Computed values

Formula & System & Theory & Remark & Quadrupole coupling C_Q of ¹¹⁵In [MHz] \\
\hline
low-density a-InGaZnO4 (ρ = 4.75 g/cm³) & In atom (bonded to 5 O; 3.54 Å from the defect) at interstitial H (charge +1; as a hydroxyl; nearest metals Zn at 2.4 Å, In at 2.5 Å, Zn at 2.8 Å, Zn at 2.9 Å and Ga at 3.2 Å) & HSE06 on r²SCAN geometries & such values missed their lab check, which had only other elements; a learned potential made the glass; includes a lasting rearrangement of the glass & -90 \\